crystal & case & theory & remark & result \\
\hline
a-In–Ga–Zn–O with cation ratio In:Ga:Zn = 4:2:3 & In atom (neighbours O at 2.17, 2.18, 2.21, 2.21, 2.29 and 2.30 Å; nearest metal Zn at 3.02 Å; 7.31 Å from the defect) at an O vacancy holding one H (charge 0; as H on metal; the missing O was bonded to 3 In; nearest metals In at 2.1 Å, In at 2.2 Å, In at 2.3 Å, Ga at 3.0 Å and Zn at 3.4 Å) & LAK on r²SCAN geometries & a learned potential made the glass; it may ionize in a larger cell; this form is never the stable one in HSE06 & local s spin magnetization inside the PAW sphere 0.003 electrons; p spin population ρ_p inside the atom's PAW sphere 0.001 electrons; d component of the site-projected spin magnetisation (PAW sphere) 0.000 electrons \\
wurtzite AlN & Mg incorporated on the Al sublattice next to Zr incorporated on the Al sublattice (Mg_Al–Zr_Al), in its lowest form at each charge & HSEsol & not checked against measurements & minimum principal component of the elastic dipole tensor for q = 0 (positive = expansive) 9.9 eV; P_2 (q = 0), elastic dipole tensor eigenvalue with P_1 ≤ P_2 ≤ P_3 (positive for expansion) 19.8 eV; largest principal value of the elastic dipole tensor in charge state 0 (positive for lattice expansion) 21.1 eV \\
Si-Si scission by F⁻(aq) (Si model cluster: Si(SiH3)F2-SiH3) & no further explicit waters, etchant at 1 mol/L, associative path & DLPNO-CCSD(T)/CBS//B3LYP-D4 plus ωB97M-V/SMD solvation & this method missed its lab check; no saddle was found, so a constrained structure stands in for it; with so few waters the separated reactants lie too high, so the etchant seems too reactive & free energy of the Si–F bond-forming transition state TS1 relative to the isolated reactants at 25 °C 18.4 kJ/mol; free energy of the second transition state (Si–Si bond breaking) with respect to the isolated reactants at 25 °C -27.8 kJ/mol \\
attack of two HF on the Si–N bond of Si(OSiH3)3–NHSiH3 (SiON cluster model) in water & 3 further explicit waters, etchant at 1 mol/L, its parts already together, associative path & PBE0-D3(BJ)/SMD//B3LYP-D4 & this method missed its lab check & ΔG of the reactant complex vs. separated reactants (25 °C) 29.7 kJ/mol; free energy of the Si–F bond-forming transition state TS1 relative to the isolated reactants at 25 °C 56.6 kJ/mol; free energy of the adduct intermediate relative to the isolated reactants at 25 °C 10.3 kJ/mol; ΔG‡(TS2) with respect to the separated reactants for Si–N bond scission at 25 °C 26.3 kJ/mol; free energy of the product complex with respect to the isolated reactants at 25 °C -27.5 kJ/mol \\